With MACE-MPA-0 (machine-learned potential), we obtain for TiCu5 (space group F-43m, #216) a bulk modulus B_0 of 135 GPa.

Calculations on SrLaAgSeTe2 (space group Cmcm, #63) with PBEsol yield a bulk modulus B_0 of 44 GPa.

Calculations on Lu3InC2F4 (space group Cm, #8) with PBEsol yield a bulk modulus B_0 of 95 GPa.

Calculations on CaSn2S3 (space group I4/mmm) with PBEsol yield a bulk modulus B_0 of 60 GPa.

Calculations on ZnSiSb2 (space group I-42d, #122) with SevenNet-0+D3(BJ) (machine-learned potential) yield a bulk modulus B_0 of 59 GPa.

Calculations on Na2HgSiSeTe3 (space group Cm, #8) with PET-OMat-S (machine-learned potential) yield a bulk modulus B_0 of 18 GPa.

With PBEsol, we obtain for Cu2NiIn (space group P4/mmm, #123) a bulk modulus B_0 of 149 GPa.

Calculations on NbMo7 (space group Im-3m, #229) with MACE-MPA-0 (machine-learned potential) yield a bulk modulus B_0 of 297 GPa.